Task: estimate the ωB97M-V//ωB97X-D3(BJ) result for the gas-phase dissociation RhBr4⁻ → RhBr3⁻ + Br (remark: not checked against measurements; unsure, as CCSD(T) disagrees; a ground state's spin is unsure).
Answer: dissociation energy at 0 K 1.83 eV